Simulation summary

| crystal | system | theory | remark | log10 of the number of barrier crossings per second per free site from the gas at 1 Torr, 200 °C | log10 of the number of barrier crossings per second per free site from the gas at 1 Torr, 300 °C | log10 of the number of barrier crossings per second per free site from the gas at 1 Torr, 400 °C | log10 k_ads→TS (k in s⁻¹) at 100 °C | log10 k_ads→TS (k in s⁻¹) at 200 °C | log10 k_ads→TS (k in s⁻¹) at 300 °C |
|---|---|---|---|---|---|---|---|---|---|
| α-cristobalite SiO2(101) with 4.9 single Si-OH groups per nm² | reaction O-AlCl2* + H2O → O-AlCl(OH)* + HCl (co-reactant's ligand exchange; following O-H* + AlCl3 → O-AlCl2* + HCl; the grafted Al is bonded to one O and one OH of the surface), 1.63 nm² cell | transition-state theory on HSE06-D3(BJ)//r²SCAN+rVV10 | r2SCAN+rVV10 missed its lab check on barriers; a higher saddle may lie on the way; the products lie above the transition state | -0.9 | -0.5 | -0.2 | -3.2 | 0.1 | 2.3 |